bare Pt(111) surface, ordered monolayer of the carboxylic acid C7H5F9O2 (R-COOH → RCOO* + ½ H2, R = 1H,1H,2H,2H-perfluorohexyl), molecular coverage 3 nm⁻², 1 per periodic cell / rev-vdW-DF2 (remark: this kind of calculation missed its lab check; such changes were mostly too negative) / WF shift vs. uncoated substrate: -0.08 eV
reaction Rh(CH2CHCHCH2)(Cp)* → Rh(CH2CHCHCH2)* + (Cp)* on Rh(111) precovered with 7.6 CO per nm², supercell area of 1.57 nm² / harmonic transition-state theory on optB88-vdW//rev-vdW-DF2 (remark: the same calculation in rev-vdW-DF2 missed its lab check on clean surfaces' barriers; an adsorbate's ring lies on the surface, and has nearly left its metal; may be too fast, as any rise to the separated fragments isn't counted) / log10 k_fwd (s⁻¹) at 200 °C: 13.0 / log10 k_fwd (s⁻¹) at 300 °C: 13.1 / log10 k_fwd (s⁻¹) at 400 °C: 13.1
the reactant complex of the gas-phase abstraction IrH(CO)4 + NH2 → Ir(CO)4 + NH3, doublet / ωB97X-D3(BJ) / scissile Ir–H bond distance: 1.62 Å / Ir–H Mayer BO (bond cleaved in the reaction): 0.76 / N-H internuclear distance for the bond formed in going from reactants to products: 4.53 Å / MBO of the N–H bond that forms in the reaction: 0.00
hydroxylated α-cristobalite SiO2(101) (single silanols, 4.9 OH/nm²), band of the O-H stretch of weakly hydrogen-bonded OH bonded to Si (the lower in wavenumber of 2 such; one mode per cell) at the reacting site before the step O-H* + Hf(NEtMe)4 → O-Hf(NEtMe)3* + HNEtMe, 1.6 nm² surface cell / rev-vdW-DF2 (remark: such values missed their lab check in r2SCAN+rVV10) / wave number (harmonic): 3540 1/cm
an O vacancy with added N near the interface of amorphous Al2O3 on amorphous InGaZnO4, 1.5 Å into the amorphous InGaZnO4 from interface 1 / HSE06 (remark: one site in one model; shallow levels aren't counted; the passivant doesn't stay bonded at the defect; the defect moves or rebonds away from this site; a nearby site is lower; a lower state of another sort isn't counted; includes a wider rearrangement of the stack; a more oxidized form may be more stable; its depth differs with its charge) / stable charge state q at EF = EV (amorphous InGaZnO4): 5 e
O-vacancy–2H complex near the interface of a HfO2 overlayer on Si(001), 2.7 Å into the amorphous HfO2 from interface 1, the upper (001) face of silicon against HfO2 / HSE06 (remark: one site in one model; a nearby site is lower; a lower state of another sort isn't counted; a lower structure may be missing; not checked against measurements) / binding energy (positive if bound) relative to 2 separate atoms of interstitial H 6.9 Å into the amorphous HfO2 (Fermi level at mid-gap of Si): 0.05 eV / binding energy (positive if bound) relative to 2 separate atoms of interstitial H 6.9 Å into the amorphous HfO2 (Fermi level at the CBM of Si): 1.53 eV
Cl_Mo substitutional defect at the coincidence-site interface of tetragonal-phase MoSi2(110) and N-terminated WC-structured TaN(0001), areal solute density 1/0.71 nm⁻², commensurate 4:9 surface cells, θ = 0.1°, ε(TaN) = 2.8%, 2.5% / PBEsol (remark: the same calculation in r2SCAN missed its lab check; an idealized interface, with no sites tried inside the TaN; may depend strongly on the coverage; the fracture surfaces are metastable) / Δ(2γ_int) per solute atom in the Rice-Wang model, solute on the TaN fracture surface (negative = embrittling): -5.73 eV
bond-breaking step that turns adsorbed CH3C(CH)N into adsorbed CH2C(CH)N plus hydrogen adatom on Co/Si-terminated CoSi2(110) / optB88-vdW//rev-vdW-DF2 (remark: the same calculation in rev-vdW-DF2 missed its lab check) / activation energy from the adsorbed reactant: 1.01 eV
extra yttrium atom in CH2-bridged organosilicate glass (SiCOH) with a CH2 bridge fraction of 0.25, EF = Eg/2 above the VBM / r2SCAN+rVV10 on r2SCAN geometries (remark: not checked against measurements; the glass is a bond-switching model) / most stable charge state: 1 e
β-Si3N4(0001) surface with 6.0 NH2/nm² and 6.0 NH/nm², reaction N-Zr(C5H5)(NMe2)2* + NH3 + NH3 → N-Zr(C5H5)(NH2)(NMe2)* + HNMe2 + NH3 (co-reactant's ligand exchange; following N-H* + ZrCp(NMe2)3 → N-Zr(C5H5)(NMe2)2* + HNMe2; the grafted Zr is bonded to one NH of the surface), cell area 1.50 nm² / HSE06-D3(BJ)//r2SCAN+rVV10 with a ωB97M-V cluster correction (remark: not checked against measurements) / Eco-ads (both molecules, before reaction), negative if bound: -0.67 eV / E_rxn (non-interacting reactants to non-interacting products): 0.18 eV / reaction energy from isolated reactants to adsorbed products (before desorption): -0.40 eV / product desorption energy, both gaseous products: 0.58 eV
alpha-GaN, Cr replacing Ga, defect conc. 1E20/cm³, zero charge, 3 unpaired e⁻, directional avg. / PBEsol (partly with r2SCAN force constants) + T-matrix and Boltzmann transport (remark: the same calculation in r2SCAN missed its lab check; leaves out scattering by the defect's spin or reorientation; from a small supercell, whose images affect the defect strongly; the force constants are rough; sensitive to a small gap between the defect's levels) / κ_lat at 300 K with the defects modeled as pure mass disorder: 200 W/m-K / LTC at 300 K with the defect modelled solely by changes in interatomic force constants: 102 W/m-K
Ge(110)-H surface, reaction Ga(CH3)3(g) + H* → Ga(CH3)2* + CH4(g) (exchange with a surface group; the two bonds swap partners) at a surface Ge atom, 1.36 nm² supercell / ωB97M-V//r2SCAN+rVV10 (remark: not checked against measurements) / activation barrier from the adsorbed state: 1.37 eV / relative energy of the transition state (zero = separated reactants): 0.92 eV / reverse barrier from the adsorbed products: 2.11 eV / Ea,overall incl. desorption (largest energy increase from any state to a later one): 1.37 eV
aqueous Sc(OH)2(H2O)-OSc(OH)2(H2O) + HF2⁻ reaction (Sc–O cleavage, Sc2O3 cluster model), 3 added explicit waters, c(etchant) = 1 mol/L, via initial addition of the new group to the metal / ωB97M-V/SMD//B3LYP-D4 (remark: this method missed its lab check; includes the metal's uptake of water; the metal may hold too few waters; forms with a further bridge, which can be much lower, were left out) / Gibbs free energy change from the separated reactants to the product complex at 25 °C: -122.7 kJ/mol
gaseous Hf(SH)2, name: bis(sulfanyl)hafnium / G0W0@ωB97X-D3(BJ)//ωB97X-D3(BJ) (remark: not checked against measurements) / EB of occupied level 7 (numbered from the HOMO, degenerate levels grouped): 21.9 eV / EB of occupied level 8 (numbered from the HOMO, degenerate levels grouped): 22.4 eV
MgSe2Zn in No. 115, Ru interstitial defect, ordered alloy / r2SCAN+rVV10 with HSE06 band edges (remark: a lower state may be missing) / highest stable charge state: 2 e
a 4-atom Ru cluster on TiN(111), with a full layer of NH in the places of the next N / r2SCAN+rVV10 (remark: an idealized termination; this method missed its lab check; reactions weren't searched for, so a lower one may exist) / energy of the surface-bond-breaking configuration relative to the lowest-energy intact configuration: -4.01 eV
bare Al(111), ordered monolayer of the carboxylic acid C7H5F9O2 (R-COOH → RCOO* + ½ H2, R = 1H,1H,2H,2H-perfluorohexyl), 2.42 molecules per nm², 1 per cell / rev-vdW-DF2 (remark: this kind of calculation missed its lab check; such changes were mostly too negative; a thicker slab binds a little more weakly) / WF shift vs. uncoated substrate: -0.77 eV
vacancy-compensated Ho-doped Pca2₁ ZrO2, Ho on 6.25% of cation sites and vacancies on 1.56% of O sites, zero external stress, random alloy modelled by one Zr30Ho2O63 SQS / LDA (remark: not checked against measurements) / one third of the trace of the optical dielectric tensor: 5.41
atomic H adsorbed on Si-terminated IrSi(011) (axes b < a < c) precovered with 10.2 F per nm², 1.57 nm² cell / rev-vdW-DF2 (remark: the surface itself rearranges; the layer rearranges into a lower form than its reference; an adsorbed state may be short-lived; the layer has a lower arrangement that the search missed; the search may have missed a lower arrangement of the layer; may include a further rebuilding of the surface) / q_ads (Bader): -0.01 e / adsorption-induced work function change: -0.03 eV / highest harmonic vibrational frequency of the adsorbate: 2159 1/cm
monoclinic HfO2 in No. 14, Ti replacing Hf next to an O self-interstitial, charge state +1, C1 symmetry / r2SCAN / d(O–O) at the defect: 1.389 Å / net spin magnetic moment: 1 Bohr magnetons
monolayer ZrSSe on monolayer PtSe2, S-Zr-Se from the bottom, in the stacking halfway between AbC AcB and AbC BaC, site letters run upward, cations lowercase and anions uppercase, layers constrained to equal in-plane lattice constants / rev-vdW-DF2 (remark: not checked against measurements) / potential step ΔV (upper minus lower vacuum): -24.5 mV
rutile GeO2 (P42/mnm) containing 1.5×10²¹ cm⁻³ substitutional Cl on O sites (2.08% site fraction), neutral dopants in a periodic supercell, undoped r2SCAN lattice parameters, without SOC / HSE06 on r2SCAN geometries (remark: this method missed its lab check) / rigid-band blue shift of the absorption edge of the undoped host at the same electron density: 1.543 eV / optical mass for the same number of electrons added to the frozen bands of the undoped host: 0.471 m_e / bare plasma frequency ωp of the pristine host under rigid-band n-type doping to the same carrier density: 2.09 eV
wurtzite GaN alloyed with Ca and Nb at 25% and 12.5% of the cation sites, respectively, zero external stress, random alloy modelled by one Ga30Ca12Nb6N48 SQS, no domain walls / r2SCAN (remark: not checked against measurements) / 31 component of the piezoelectric stress tensor e: -0.70 C/m2 / 15 component of the piezoelectric stress tensor e: -0.35 C/m2 / effective piezoelectric stress coefficient e31,f of a clamped film: -0.66 C/m2
a-GaZnO (Ga:Zn = 5:1), O atom (bonded to 3 Ga; 2.57 Å from the defect) at interstitial H (charge -1; as H on metal; nearest metals Ga at 1.5 Å, Ga at 2.5 Å, Ga at 2.8 Å, Ga at 2.9 Å and Ga at 2.9 Å) / r2SCAN (remark: such values missed their lab check; a learned potential made the glass; usually not the lowest form at this charge; includes a lasting rearrangement of the glass) / C_Q (e²qQ/h) of ¹⁷O: 5.93 MHz / EFG asymmetry parameter η: 0.23